Calculated properties

crystal; symmetry; case; method; result; experimental value
intermetallic Ba8Pd3Cu; R-3m, #166; substitutional Ni impurity at the Pd site, substituted fraction x = 1/6; r2SCAN; substitution energy 1.64 eV; -
scandium bismuth selenide Sc6BiSe3; P21/m, #11; (100)-oriented surface, t_film = 10.0 Å; r2SCAN+rVV10; surface formation energy 1.08 J/m^2; -
intermetallic Ca2Rh3Pt; R-3m, #166; substitutional Ag impurity at the Rh site, substituted fraction x = 1/12; r2SCAN; "a-axis length 5.322 Å; unit-cell edge length c 13.20 Å; average distance from the impurity site to the 6 nearest atoms 2.728 Å; lattice volume change on a per-atom basis 1.125 %"; -
zirconium oxide Zr3O; R-3c, #167; substitutional H impurity at the O site, substituted fraction x = 1/8; PBEsol; electronic density of states near the Fermi level (within about 0.4 eV) 0.653 states/eV per atom; -
rubidium lithium rhodium bromide Rb2LiRhBr6; P-3m1, #164; (10-10)-oriented surface, t_film = 18.9 Å; r2SCAN; ionization potential (IP) 5.54 eV; -
yttrium gold aluminum silicide Y3AuAl3Si2; P-62m, #189; (10-10)-oriented surface, t_film = 6.0 Å; PBEsol; electronic density of states near the Fermi level (within about 0.2 eV) 0.302 states/eV per atom; -
SiO2 (10-10); R32, #155; t_film = 4.6 Å; revTPSS; electron affinity χ 3.29 eV; SiO2 (amorphous): electron affinity 0.9 eV (298 K)
CaIrIn4; Pmma; (001) surface, 14.9 Å film; HSE06; calculated band gap 0.00 eV; -